Task: estimate the r2SCAN meta-GGA result for a-B<sub>13</sub>Fe<sub>71</sub>Ni<sub>16</sub> (remark: a learned potential made the glass; this method failed its lab check).
Answer: vibrational thermal conductivity κ<sub>vib</sub> (300 K) 0.96 W m-1 K-1